1. CN_ad → C_ad + N_ad on the (100) surface of Rh: RPBE//rev-vdW-DF2 (remark: not checked against measurements) reaction energy with each species adsorbed separately -0.42 eV
2. the reaction Ir(C2H4)2(Cp)* → Ir(C2H4)(Cp)* + C2H4* on Ir(211): r2SCAN+rVV10//rev-vdW-DF2 (remark: this method puts whole depositions too far uphill; an adsorbate's ring lies on the surface, and has nearly left its metal) reaction energy with each species adsorbed separately -0.55 eV